{"compound": "fluorinated monoclinic HfO2(-111), with 18.3 F per nm², after adding 6.1 HF per nm²", "system": "one impact of a neutral 50 eV Ar atom, incident along the normal, aimed at a point 0.1 Å from the highest Hf atom, on a line that passes 1.11 Å from F 1.6 Å above the top and 1.72 Å from F 1.2 Å above the top, slab at 0 K, at the moment of the greatest force on the projectile", "method": "r²SCAN", "remark": "not checked against measurements; one trajectory, not a mean", "PE vs. resting slab + distant projectile [eV]": 25.54}